We ran PBE on the Ge$_\text{Si}^{0}$ defect (site 1 of 2) in Si$_{3}$GeO$_{8}$ in Cmmm (24-atom host supercell, chemical potentials taken from the elemental phases) and found that its defect formation enthalpy ΔH$_{f}$ is 3.24 eV.
When the V$_\text{Si}^{0}$ defect (site 3 of 3) in a sheet of Si$_{3}$H (32-atom supercell, H-rich conditions) is calculated with r²SCAN (remark: doubtful: it includes the strain energy of another functional's geometry), the defect formation enthalpy ΔH$_{f}$ is 3.36 eV.
When the V$_\text{Hf}^{0}$ defect (site 4 of 4) in Hf$_{2}$CN in P2/m (24-atom host supercell, chemical potentials taken from the elemental phases) is calculated with r²SCAN, the defect formation enthalpy ΔH$_{f}$ is 6.00 eV.
When the Se$_\text{i}^{0}$ defect in 1T-SnSe$_{2}$ (27-atom supercell, Sn-rich conditions) is calculated with SevenNet-0+D3(BJ) (machine-learned potential), the defect formation enthalpy ΔH$_{f}$ is 1.68 eV.
When a neutral P vacancy (next to 3 Mo, 2 Ta and 1 W) in TaWMo2P4 in Amm2 (24-atom cell, from the pure elements) is calculated with PET-OMat-S (machine-learned potential), the defect formation enthalpy ΔH$_{f}$ is 3.26 eV.
When the V$_\text{Pt}^{0}$ defect (next to 8 Pt and 4 Rh) in Pt$_{5}$Rh$_{3}$ in I4/mmm (-0.5% biaxial (001) strain, 32-atom supercell, Rh-rich conditions) is calculated with PBEsol, the defect formation enthalpy ΔH$_{f}$ is 1.08 eV.
When the W$_\text{Se}^{0}$ defect (site 2 of 3) in WMoSSe$_{3}$ in P3m1 (24-atom host supercell, chemical potentials taken from the elemental phases) is calculated with revPBE (remark: doubtful: it includes the strain energy of another functional's geometry), the defect formation enthalpy ΔH$_{f}$ is 5.49 eV.
We ran PBEsol on the V$_\text{Cs}^{0}$ defect (next to 2 Br, 4 Cl, 4 Cs, 2 I and 2 Rb) in Cs$_{3}$Rb$_{3}$Cl$_{3}$IBr$_{2}$ in Cmm2 (36-atom host supercell, chemical potentials taken from the elemental phases) and found that its defect formation enthalpy ΔH$_{f}$ is 3.98 eV.
We ran PBEsol on the H$_\text{i}^{0}$ defect in Y$_{3}$Au$_{2}$ in P4/mbm (30-atom supercell, Au-rich conditions) and found that its defect formation enthalpy ΔH$_{f}$ is -0.92 eV.
We ran PBE on a neutral Ba vacancy in Ba2ZrSnO6 in Fm-3m (40-atom cell, from the pure elements) and found that its defect formation enthalpy ΔH$_{f}$ is 8.34 eV.
When the V$_\text{K}^{0}$ defect in KAuF$_{4}$ in I4/mcm (24-atom host supercell, chemical potentials taken from the elemental phases) is calculated with PBE, the defect formation enthalpy ΔH$_{f}$ is 6.39 eV.
When the Sn$_\text{i}^{0}$ defect in CdZn$_{3}$Sn$_{2}$O$_{8}$ in Imm2 (28-atom host supercell, chemical potentials taken from the elemental phases) is calculated with PBE+D3 (remark: doubtful: it includes the strain energy of another functional's geometry), the defect formation enthalpy ΔH$_{f}$ is 4.38 eV.